DFT results

When Se migration by the interstitial mechanism in Mg2CdTeSe2 (space group Cmc21) (path: the easiest) is calculated with HSE06 on a learned potential's paths, the activation barrier for hopping is 0.49 eV.
When the (1 1 0) face of defect chalcopyrite ZnGa2Se4 (top layer a half-occupied layer of GaSe2, then Se) is calculated with r2SCAN, the perpendicular relaxation of the outermost selenium atoms away from the slab's central plane is -0.02 Å and the perpendicular relaxation of the outermost gallium atoms away from the slab's central plane is -0.41 Å.